| Crystal | Symmetry | Case | Theory | Remark | Result |
|---|---|---|---|---|---|
| ordered Zn0.125Cd0.875S | Cm, #8 | - | MACE-MPA-0 (machine-learned potential) | - | formation energy -0.66 eV atom⁻¹ |
| In4GaP5 | I-4 | (100) surface, 9.1 Å film | r²SCAN+D3(BJ)-ATM | doubtful: it includes the strain energy of another functional's geometry | surface energy γ 1.16 J/m2 |
| ordered WHf0.5Ti0.5SiGe3 | C2, #5 | - | LDA (VWN) | - | calculated Eg 0.00 eV |
| Sc2Ni2In | - | film with its surfaces parallel to the (100) planes, about 7 Å thick (on the ordered crystal's own axes), with Cu for the outermost Ni | DFT (PBEsol) | - | average distance from each atom to its closest neighbor 2.554 Å; z_max − z_min of the atomic positions 5.649 Å; minimum distance d_min from a substitution site to any atom in the rest of the slab 2.483 Å |
| NpCu2Ge2(100) slab | I4/mmm, #139 | 4.0 Å film | DFT (r2SCAN) | - | E_vac − EF 4.18 eV |
| CaRuPd2Ga4 | R-3m, #166 | hafnium-on-calcium substitution (HfCa), 1 in 4 | SevenNet-0 (machine-learned potential) | - | substitution energy 1.05 eV |
| MgCd2STe2(11-20) slab | P3m1, #156 | 4.4 Å film | hybrid DFT (HSE06) | - | surface energy γ 0.22 J/m2 |
| orthorhombic perovskite potassium niobium oxide | - | ruthenium-on-niobium substitution (RuNb), 1 in 8 | WC | doubtful: it includes the strain energy of another functional's geometry | substitution energy 6.90 eV |
| TaCrN(10-10) slab | P31m, #157 | 17.5 Å film | DFT (r2SCAN) | doubtful: a missing or small moment may come from starting with too little spin, or none | surface energy γ 2.62 J/m2 |
| Ba2Mg2PbGe | Imma, #74 | - | hybrid DFT (HSE06) | - | calculated Eg 0.00 eV |
| tetragonal strontium hafnate | - | tantalum-on-strontium substitution (TaSr), 1 in 8 | DFT (r2SCAN) | doubtful | substitution energy 7.39 eV |
| FeIr2Rh(100) slab | I-4m2, #119 | 5.6 Å film | PET-OMat-S (machine-learned potential) | - | surface energy γ 2.66 J/m2 |